Compound & System & Theory & Remark & Energy change on co-adsorbing the two unreacted molecules (negative means bound) [eV] & Reaction energy from separated reactants to separated products [eV] & Reaction energy ΔE at the most favourable site found (isolated reactants to isolated products) [eV] & Energy change on forming the adsorbed products from the separated reactants [eV] \\
\hline
amorphous SiO2 with 4.1 OH per nm² & etch step (*O)3Si(OH) + H2O(g) + NH3(g) → (*O)2Si(OH)2 + *OH + NH3(g) (H2O breaking the Si-O back bond, with NH3 as the proton's relay), at the Si that starts bonded to O at 1.59, O at 1.62, O at 1.64 and O at 1.65 Å, whose 1.62 Å bond breaks, 1.45 nm² cell & r²SCAN+rVV10 & not checked against measurements; one patch of a glass that a learned potential made; one site of one small amorphous model; the surface is metastable, as it has a lower form & -1.59 & 0.11 & -1.29 & -0.73 \\